According to MACE-MPA-0 (machine-learned potential), a (010) slab of ordered W0.5Mo0.5 (Cmmm) (11.1 Å thick film) has a surface energy σ of 3.0 J m⁻².

At the optB88-vdW level, the (001) surface of rock-salt ZrN (Fm-3m) (4.6 Å film) (remark: doubtful: it includes the strain energy of another functional's geometry) shows a surface energy σ of 1.7 J m⁻².

According to GGA-PBE, the (010) surface of Nb2VSn (Ama2) (3.7 Å film) has a surface energy σ of 1.9 J m⁻².

According to SevenNet-0 (machine-learned potential), the (110) surface of BeNi (Pm-3m) (3.7 Å film) has a surface energy σ of 2.2 J m⁻².

At the MEAM (force field) level, a (311) slab of face-centered cubic Rh (8.0 Å thick film) shows a surface energy σ of 2.9 J m⁻².

At the r2SCAN meta-GGA level, a (001) slab of PtNi3 (C2/m) (8.5 Å thick film) (remark: doubtful: it includes the strain energy of another functional's geometry) shows a surface energy σ of 1.9 J m⁻².

According to GGA-PBE, a (11-20) slab of BaNa2S2 (P-3m1) (13.6 Å thick film) (remark: doubtful: it includes the strain energy of another functional's geometry) has a surface energy σ of 0.5 J m⁻².

According to GGA-PBEsol, a (001) slab of Fe (Fm-3m) (5.1 Å thick film) (remark: doubtful) has a surface energy σ of 3.9 J m⁻². As measured, Fe (bcc, Im-3m) has a mean surface energy of 2.1 J/m².

According to PET-OMat-S (machine-learned potential), a (010) slab of TiMo (Cmme) (6.8 Å thick film) has a surface energy σ of 2.1 J m⁻².

According to Buckingham (force field), a (100) slab of anatase TiO2 (I41/amd) (7.6 Å thick film) has a surface energy σ of 1.7 J m⁻². As measured, TiO2 (anatase, I41/amd) has a mean surface energy of 0.74 J/m² (anhydrous surface).

According to MEAM (force field), a (110) slab of B1 AlN (8.6 Å thick film) has a surface energy σ of 2.7 J m⁻².

At the GGA-PBEsol level, the (10-10) surface of TiNbRu4Al2 (R-3m) (6.2 Å film) shows a surface energy σ of 3.0 J m⁻².

According to revPBE, a (11-20) slab of CdMnTe2 (P-3m1) (4.1 Å thick film) (remark: doubtful: it includes the strain energy of another functional's geometry) has a surface energy σ of -0.1 J m⁻².

According to DFT-LDA, a (11-20) slab of Zn2AsBr (R3m) (4.0 Å thick film) has a surface energy σ of 0.3 J m⁻².

At the MACE-MPA-0 (machine-learned potential) level, the (10-10) surface of SmTe (P63/mmc) (3.8 Å film) shows a surface energy σ of 0.5 J m⁻².

According to r2SCAN meta-GGA, a (11-20) slab of Y2C electride (7.1 Å thick film) has a surface energy σ of 1.4 J m⁻².

According to vdW-DF-cx, a (100) slab of CoAuSi2 (Pmn21) (7.0 Å thick film) (remark: doubtful: it includes the strain energy of another functional's geometry) has a surface energy σ of 1.8 J m⁻².

At the SevenNet-l3i5 (machine-learned potential) level, a (010) slab of SiO2 (Pna21) (10.7 Å thick film) shows a surface energy σ of 1.9 J m⁻². In the lab, SiO2 (phase not stated) shows a mean surface energy of 0.307 J/m² (silica).

At the SevenNet-0 (machine-learned potential) level, the (100) surface of NaNO2 (Imm2) (7.1 Å film) shows a surface energy σ of 0.2 J m⁻².

At the rev-vdW-DF2 level, a (100) slab of PtPdSi2 (Pmn21) (8.8 Å thick film) shows a surface energy σ of 1.7 J m⁻².

At the DFT-LDA level, the (11-20) surface of C2Si (P3m1) (8.8 Å film) (remark: doubtful: it includes the strain energy of another functional's geometry) shows a surface energy σ of 2.3 J m⁻².

According to r2SCAN meta-GGA, a (100) slab of ordered Sc0.8Al0.2N (C2/m) (9.0 Å thick film) has a surface energy σ of 3.7 J m⁻².

At the WC level, a (010) slab of ordered Hf0.5Zr0.5O2 (Cmmm) (6.9 Å thick film) (remark: doubtful: it includes the strain energy of another functional's geometry) shows a surface energy σ of 0.9 J m⁻².

At the r2SCAN meta-GGA level, a (100) slab of HfNi2Si2 (I4/mmm) (5.6 Å thick film) (remark: doubtful: it includes the strain energy of another functional's geometry) shows a surface energy σ of 2.4 J m⁻².